First-principles data

NaTl (Fd-3m), In substituting for Tl, 25% In
functional: PBEsol
mean dopant-site bond length (CN = 8): 3.214 angstrom
volume change per atom: -1.784 %

TiNbRu2 (P4/mmm), Au substituting for Ru, 1 in 16
functional: PBEsol
remark: doubtful: the result may have an error that comes from the set-up or the analysis
mean dopant-site bond length (CN = 8): 2.728 angstrom

cubic lithium bismuthide, substitutional Sb impurity at the Bi site, substituted fraction x = 1/8
functional: r2SCAN
remark: doubtful
mean dopant-site bond length (CN = 8): 2.864 angstrom